First-principles data

P on Mg's site in Mg3CdTe4 (space group P-43m) (an ordered alloy) was studied in r2SCAN+rVV10 with HSE06 band edges, where its 0–0 transition energy for hole capture starting from charge state 0 equals 1.55 eV, its lattice relaxation energy for hole capture by the 0 charge state equals 0.79 eV, its mean phonon energy ħω for hole capture at q = 0 equals 21 meV, its lower limit of the Huang-Rhys parameter for hole capture at q = 0 equals 37.7, its ΔE_b (classical, nonradiative hole capture, q = 0) equals 0.18 eV and its spectral width of the emission at room temperature (h⁺ capture, initial q = 0) equals 0.49 eV. Co on Al's site in GaAl3P4 (space group P-43m) (an ordered alloy) was studied in r2SCAN with HSE06 band edges (remark: this method missed its lab check on levels), where its ZPL energy for electron capture by the 0 charge state equals 1.59 eV, its reorganization energy for electron capture by the q = 0 defect equals 0.28 eV, its ⟨ħω⟩ (e⁻ capture, initial q = 0) equals 37 meV, its lower-bound estimate of the Huang–Rhys parameter S for electron trapping in charge state 0 equals 7.7, its classical NMP barrier (e⁻ capture, initial charge state 0) equals 1.49 eV and its spectral width of the emission at room temperature (e⁻ capture, initial q = 0) equals 0.31 eV. Within hybrid DFT (HSE06), a silver atom occupying an aluminum lattice site in ordered In0.75Al0.25As (space group P-43m) (alloy with ordered site occupancies) is found to have a ZPL energy for electron capture by the -1 charge state of 0.54 eV, a reorganization energy for electron capture by the q = -1 defect of 0.14 eV, a ⟨ħω⟩ (e⁻ capture, initial q = -1) of 18 meV, a lower-bound estimate of the Huang–Rhys parameter S for electron trapping in charge state -1 of 8.2, a classical NMP barrier (e⁻ capture, initial charge state -1) of 0.27 eV and an emission maximum assuming radiative electron capture by a center of charge -1 of 0.39 eV. Hf on Al's site in InAl3As4 (space group P-43m) (an ordered alloy) was studied in r2SCAN with HSE06 band edges + a polaron self-interaction correction (remark: this method missed its lab check on levels), where its 0–0 transition energy for hole capture starting from charge state 0 equals 1.61 eV, its lattice relaxation energy for hole capture by the 0 charge state equals 0.11 eV and its spectral width of the emission at room temperature (h⁺ capture, initial q = 0) equals 0.18 eV.